DFT results

| Crystal | Space group | System | Functional | Result |
|---|---|---|---|---|
| B2 YRh | Pm-3m | dilute Zr solute | r2SCAN meta-GGA | enthalpy of dissolution per Zr atom -1.08 eV; dissolution energy of zirconium at saturation 0.09 eV; Zr-induced volume change per dopant atom -4.3 Å^3; binding energy of the zirconium–vacancy complex -0.08 eV |
| Ta₃W | Immm | dilute Zr impurity | r2SCAN meta-GGA | enthalpy of dissolution per Zr atom 0.59 eV; dissolution energy of zirconium at saturation 0.59 eV; Zr-induced volume change per dopant atom 3.8 Å^3; binding energy of the zirconium–vacancy complex 0.33 eV |
| ScHfN₂ | R3̄m | dilute Zr impurity | r2SCAN meta-GGA | enthalpy of dissolution per Zr atom -2.39 eV; dissolution energy of zirconium at saturation 0.14 eV; Zr-induced volume change per dopant atom 1.4 Å^3 |
| Hf₄BN₃ | Pm3̄m | dilute Zr impurity | r2SCAN meta-GGA | enthalpy of dissolution per Zr atom -0.54 eV; dissolution energy of zirconium at saturation 0.01 eV; Zr-induced volume change per dopant atom 1.1 Å^3 |
| Nb₂N₃ | Pnma | dilute Zr impurity | r2SCAN meta-GGA | enthalpy of dissolution per Zr atom -4.04 eV; dissolution energy of zirconium at saturation 0.06 eV; Zr-induced volume change per dopant atom 2.9 Å^3 |
| Co3Pd | P63/mmc | dilute Zr solute | r2SCAN meta-GGA | enthalpy of dissolution per Zr atom -0.31 eV; dissolution energy of zirconium at saturation 3.35 eV; Zr-induced volume change per dopant atom 10.9 Å^3 |
| Ti₃NbN₄ | Pm3̄m | dilute Zr impurity | r2SCAN meta-GGA | enthalpy of dissolution per Zr atom -2.89 eV; dissolution energy of zirconium at saturation -0.02 eV; Zr-induced volume change per dopant atom 3.2 Å^3 |